FeB-type YNi, +0.8% biaxial strain in the (001) plane
functional: GGA-PBEsol
density of electronic states g(E) within roughly 0.2 eV on either side of the Fermi level: 0.750 states/eV per atom
E(ε) − E(0): 0.822 meV per atom
direction-averaged in-plane stress σip (positive for tension): 0.846 GPa

In2AlPSb2 (space group Cm)
functional: SevenNet-0 (machine-learned potential)
formation energy from the elements: -0.18 eV atom⁻¹

tantalum ditelluride, free-standing 2D crystal
functional: DFT-LDA
work function: 5.14 eV

stannous oxide, free-standing 2D crystal, +4% uniaxial strain along a shortest lattice vector, other dimensions held
functional: GGA-PBE
EA: 2.44 eV